Calculated properties

compound	space group	method	result
ordered Cs0.75Rb0.25Au	Pm-3m, No. 221	PET-MAD-S 1.6 (machine-learned potential)	longitudinal wave speed cL in a polycrystal 1.801 km/s; speed of sound (shear waves, polycrystal) 1.041 km/s; Debye temperature ΘD from the average sound velocity 96.63 K
HfV2Mo3	Cmmm	PBEsol	longitudinal wave speed cL in a polycrystal 5.213 km/s; speed of sound (shear waves, polycrystal) 2.295 km/s; Debye temperature ΘD from the average sound velocity 311.2 K
Sn3Ni4Cu2Sb3	R32, No. 155	PBEsol	longitudinal wave speed cL in a polycrystal 4.709 km/s; speed of sound (shear waves, polycrystal) 2.544 km/s; Debye temperature ΘD from the average sound velocity 327.3 K
Sn3AgLa2	Cm, No. 8	PBEsol	longitudinal wave speed cL in a polycrystal 3.791 km/s; speed of sound (shear waves, polycrystal) 2.066 km/s; Debye temperature ΘD from the average sound velocity 230.3 K
Cu2PtRhTe8	C2/m, No. 12	PBEsol	longitudinal wave speed cL in a polycrystal 3.233 km/s; speed of sound (shear waves, polycrystal) 1.816 km/s; Debye temperature ΘD from the average sound velocity 209.3 K
IrCoSc8	P-1, No. 2	PBEsol	longitudinal wave speed cL in a polycrystal 4.600 km/s; speed of sound (shear waves, polycrystal) 2.356 km/s; Debye temperature ΘD from the average sound velocity 287.5 K
BiSb5WO12	P1	PBEsol	longitudinal wave speed cL in a polycrystal 3.122 km/s; speed of sound (shear waves, polycrystal) 1.751 km/s; Debye temperature ΘD from the average sound velocity 234.1 K
TiZr5O6	P-6, No. 174	PBEsol	longitudinal wave speed cL in a polycrystal 7.445 km/s; speed of sound (shear waves, polycrystal) 4.242 km/s; Debye temperature ΘD from the average sound velocity 610.5 K
Nb2TiZrN2	Pm, No. 6	PBEsol	longitudinal wave speed cL in a polycrystal 7.263 km/s; speed of sound (shear waves, polycrystal) 4.053 km/s; Debye temperature ΘD from the average sound velocity 565.3 K
CdSr2TeO6	Fm-3m, No. 225	MACE-MPA-0 (machine-learned potential)	longitudinal wave speed cL in a polycrystal 5.199 km/s; speed of sound (shear waves, polycrystal) 2.527 km/s; Debye temperature ΘD from the average sound velocity 346.6 K
LiMgPdSn-type GaCoFeCr	-	PET-OMat-S (machine-learned potential)	longitudinal wave speed cL in a polycrystal 5.498 km/s; speed of sound (shear waves, polycrystal) 2.961 km/s; Debye temperature ΘD from the average sound velocity 425.9 K
Sr2AgAs	Fm-3m	MACE-MPA-0 (machine-learned potential)	longitudinal wave speed cL in a polycrystal 3.216 km/s; speed of sound (shear waves, polycrystal) 1.815 km/s; Debye temperature ΘD from the average sound velocity 195.5 K
PdCu5Ir4	P2/m, No. 10	PBEsol	longitudinal wave speed cL in a polycrystal 5.053 km/s; speed of sound (shear waves, polycrystal) 2.687 km/s; Debye temperature ΘD from the average sound velocity 380.3 K
half-Heusler sodium zinc antimonide	-	LDA	longitudinal wave speed cL in a polycrystal 4.075 km/s; speed of sound (shear waves, polycrystal) 2.384 km/s; Debye temperature ΘD from the average sound velocity 281.3 K
CrMoV2	F-43m, No. 216	PET-OMat-S (machine-learned potential)	longitudinal wave speed cL in a polycrystal 6.007 km/s; speed of sound (shear waves, polycrystal) 2.510 km/s; Debye temperature ΘD from the average sound velocity 355.3 K
PtPdEu2Ge6	Amm2, No. 38	PBEsol	longitudinal wave speed cL in a polycrystal 3.951 km/s; speed of sound (shear waves, polycrystal) 1.946 km/s; Debye temperature ΘD from the average sound velocity 241.3 K
BiScAs2O8	Pnc2, No. 30	PBEsol	longitudinal wave speed cL in a polycrystal 5.718 km/s; speed of sound (shear waves, polycrystal) 2.814 km/s; Debye temperature ΘD from the average sound velocity 412.9 K
ZnCo4Sc	F-43m, No. 216	PET-OMat-S (machine-learned potential)	longitudinal wave speed cL in a polycrystal 5.137 km/s; speed of sound (shear waves, polycrystal) 2.560 km/s; Debye temperature ΘD from the average sound velocity 364.1 K
CuAg2C3N3Se2S	Cm	PBEsol	longitudinal wave speed cL in a polycrystal 3.683 km/s; speed of sound (shear waves, polycrystal) 1.594 km/s; Debye temperature ΘD from the average sound velocity 192.9 K
K4Pb2S2TeSe	Pm	PBEsol	longitudinal wave speed cL in a polycrystal 2.480 km/s; speed of sound (shear waves, polycrystal) 1.344 km/s; Debye temperature ΘD from the average sound velocity 134.2 K
RuPtGaAl	F-43m	MACE-MPA-0 (machine-learned potential)	longitudinal wave speed cL in a polycrystal 5.109 km/s; speed of sound (shear waves, polycrystal) 2.280 km/s; Debye temperature ΘD from the average sound velocity 318.0 K
NiPt2Mg	Cmmm, No. 65	PBEsol	longitudinal wave speed cL in a polycrystal 4.579 km/s; speed of sound (shear waves, polycrystal) 2.395 km/s; Debye temperature ΘD from the average sound velocity 332.2 K; spin polarisation of the electronic states near the Fermi level -10.62 %
TlCaSbBr3Cl3	P1, No. 1	PBEsol	longitudinal wave speed cL in a polycrystal 2.389 km/s; speed of sound (shear waves, polycrystal) 1.156 km/s; Debye temperature ΘD from the average sound velocity 119.8 K
AlGaB2As4	Amm2, No. 38	LDA	longitudinal wave speed cL in a polycrystal 6.211 km/s; speed of sound (shear waves, polycrystal) 3.664 km/s; Debye temperature ΘD from the average sound velocity 465.1 K
Cu4Mg4SrBa	Cmmm, No. 65	HSE06	longitudinal wave speed cL in a polycrystal 3.752 km/s; speed of sound (shear waves, polycrystal) 1.915 km/s; Debye temperature ΘD from the average sound velocity 222.4 K
SrAgIBr5	P1	PBEsol	longitudinal wave speed cL in a polycrystal 1.984 km/s; speed of sound (shear waves, polycrystal) 1.023 km/s; Debye temperature ΘD from the average sound velocity 102.8 K
Tl3La3SeS2Te3	Cm, No. 8	PBEsol	longitudinal wave speed cL in a polycrystal 2.950 km/s; speed of sound (shear waves, polycrystal) 1.642 km/s; Debye temperature ΘD from the average sound velocity 170.7 K
GaCoMg	I4mm, No. 107	PBEsol	longitudinal wave speed cL in a polycrystal 5.241 km/s; speed of sound (shear waves, polycrystal) 3.073 km/s; Debye temperature ΘD from the average sound velocity 419.3 K
Al2IrRu2Ti	Cmmm, No. 65	PBEsol	longitudinal wave speed cL in a polycrystal 6.271 km/s; speed of sound (shear waves, polycrystal) 3.481 km/s; Debye temperature ΘD from the average sound velocity 483.9 K
Pt3PdSr4As4	C2, No. 5	PBEsol	longitudinal wave speed cL in a polycrystal 4.026 km/s; speed of sound (shear waves, polycrystal) 2.101 km/s; Debye temperature ΘD from the average sound velocity 247.3 K
InMg2Sr	F-43m, No. 216	HISS	longitudinal wave speed cL in a polycrystal 3.904 km/s; speed of sound (shear waves, polycrystal) 2.240 km/s; Debye temperature ΘD from the average sound velocity 246.1 K
Co4CuTa	F-43m, No. 216	EAM (force field)	longitudinal wave speed cL in a polycrystal 4.875 km/s; speed of sound (shear waves, polycrystal) 2.452 km/s; Debye temperature ΘD from the average sound velocity 353.9 K